First-principles data

With r2SCAN meta-GGA, we obtain for Ge9Si2C (P3m1, trigonal) a lattice constant a of 3.855 Å and a lattice constant c of 19.13 Å.

With rVV10, we obtain for V substituting for Nb (4-fold site) in Nb2W2S5Te3 (Pm) (1 in 4) a lattice constant a of 5.914 Å, a lattice constant b of 3.409 Å, a lattice constant c of 13.20 Å, a mean distance from the doped site to its 4 nearest neighbours of 2.412 Å and a change in volume per atom of -1.005 %.

Calculations on Os substituting for Ru (site 2 of 2) in Mg3RuO6 (R-3) (1 in 4) with r2SCAN meta-GGA yield a lattice constant a of 8.568 Å, a lattice constant c of 10.20 Å, a mean distance from the doped site to its 6 nearest neighbours of 1.854 Å and a change in volume per atom of 1.179 %.

With r2SCAN meta-GGA, we obtain for La2ScPd4Sb3 (C222) a lattice constant a of 6.330 Å, a lattice constant b of 6.331 Å and a lattice constant c of 11.33 Å.